Simulation summary

orthorhombic Al₂STe₂ in Imm2 by DFT (LDA) -> hole mass (harmonic mean over directions) 0.554 m_e
AsPO4 in Cmcm by DFT-r2SCAN -> hole mass (harmonic mean over directions) 0.731 m_e
monoclinic Al₂Cu₂Te₃Se in C2 by DFT-r2SCAN -> hole mass (harmonic mean over directions) 0.327 m_e, highest zone-centre vibration of the computed cell 338.4 cm⁻¹
triclinic AlPTeSe₃ in P1 by DFT-r2SCAN (remark: doubtful) -> hole mass (harmonic mean over directions) 0.783 m_e
trigonal Cd₅MgSe₂Te₄ in P3m1 by DFT-PBEsol -> hole mass (harmonic mean over directions) 0.208 m_e, shear modulus (Hill average) 13.30 GPa, Young's modulus (Hill average) 36.17 GPa, elastic constant C11 61.75 GPa, elastic constant C12 35.74 GPa
MgTlSb in P4/nmm by DFT (LDA) -> hole mass (harmonic mean over directions) 0.161 m_e
Cd4Hg4S7Se in P3m1 by DFT-r2SCAN -> hole mass (harmonic mean over directions) 0.179 m_e
BaScS2F in P4/mmm by DFT-r2SCAN -> hole mass (harmonic mean over directions) 0.535 m_e